RbMgBiCl6 (space group P312, No. 149), neutral Cl self-interstitial, 27-atom supercell, elemental reference states by LDA (remark: doubtful: it includes the strain energy of another functional's geometry) => defect formation enthalpy ΔH_f 0.7 eV
Sr2CaWN4 (space group Pmn21), neutral Ca-on-W antisite, 32-atom cell by PBEsol => net spin magnetization integrated over the cell 4 Bohr magnetons
FePt2 (space group I4_1/amd, No. 141) by PET-OMat-S (machine-learned potential) => volume 14 Å^3/atom
Hf6PdIn2 (space group P-62m, No. 189), neutral In vacancy, 27-atom supercell, elemental reference states by vdW-DF3-opt2 (remark: doubtful: it includes the strain energy of another functional's geometry) => defect formation enthalpy ΔH_f 2.5 eV
NiNb2S6 (space group C2/m, No. 12) by HISS (remark: doubtful) => calculated band gap 0.3 eV
KCaBr3 (space group R-3, No. 148), neutral Br vacancy, 30-atom supercell, elemental reference states by PBEsol => defect formation enthalpy ΔH_f 4.2 eV
Ta5VCN5 (space group P3m1), neutral C vacancy, 48-atom cell by r²SCAN => average displacement of first-nearest-neighbor atoms away from the defect site 0.034 Å, max. displacement of host atoms 0.036 Å
V8Zn (space group I4/mmm, No. 139) by LDA => DOS near E_F (about ±0.4 eV) 1.267 states/eV per atom